Calculated properties

compound  space group  method  result
YCo₂Ge₂  I4/mmm  DFT-r2SCAN  1D u_rms(Y) at 298 K 0.077 angstrom; 1D u_rms(Co) at 298 K 0.072 angstrom; 1D u_rms(Ge) at 298 K 0.070 angstrom
Tb7CoI12  R-3  r2SCAN+rVV10  1D u_rms(Tb) at 298 K 0.109 angstrom; 1D u_rms(Co) at 298 K 0.092 angstrom; 1D u_rms(I) at 298 K 0.136 angstrom
GdZnAsO  P4/nmm  DFT-r2SCAN  1D u_rms(Gd) at 298 K 0.078 angstrom; 1D u_rms(Zn) at 298 K 0.106 angstrom; 1D u_rms(As) at 298 K 0.093 angstrom; 1D u_rms(O) at 298 K 0.082 angstrom
CoMnSc₂O₆  P2₁/c  r2SCAN+U  1D u_rms(Co) at 298 K 0.067 angstrom; 1D u_rms(Mn) at 298 K 0.055 angstrom; 1D u_rms(Sc) at 298 K 0.072 angstrom; 1D u_rms(O) at 298 K 0.078 angstrom